DFT results

We ran rVV10 on Sn<sub>2</sub>ZrS<sub>3</sub>Se<sub>3</sub> (P3m1) (+1% biaxial strain in the (0001) plane, other dimensions held) (remark: without LO-TO splitting) and found that its highest zone-center phonon is 294 cm⁻¹.
When Ba2AgCu (R3m) (-2% biaxial strain in the (11-20) plane) is calculated with GGA-PBEsol (remark: without LO-TO splitting), the highest zone-center phonon is 159 cm⁻¹.
We ran HISS on Au<sub>2</sub>RhHf (P4/mmm) (remark: without LO-TO splitting) and found that its highest zone-center phonon is 184 cm⁻¹.
When Sc<sub>3</sub>AsS<sub>2</sub>Se<sub>4</sub> (Cm) is calculated with MACE-MPA-0+D3(BJ) (machine-learned potential) (remark: without LO-TO splitting), the highest zone-center phonon is 300 cm⁻¹.
When Fe<sub>5</sub>Mn<sub>3</sub> (R32) is calculated with MEAM (force field) (remark: without LO-TO splitting), the highest zone-center phonon is 293 cm⁻¹.
We ran HSE on GaCd<sub>2</sub>CuSe<sub>4</sub> (I-4) (remark: without LO-TO splitting) and found that its highest zone-center phonon is 245 cm⁻¹.
We ran HSE on In<sub>2</sub>CaO<sub>4</sub> (Fd-3m) (-3.6% biaxial strain in the (001) plane) (remark: without LO-TO splitting) and found that its highest zone-center phonon is 619 cm⁻¹.
We ran PET-MAD-S 1.6+D3(BJ) (machine-learned potential) on BiInK<sub>2</sub>I<sub>6</sub> (R-3) (remark: without LO-TO splitting) and found that its highest zone-center phonon is 116 cm⁻¹.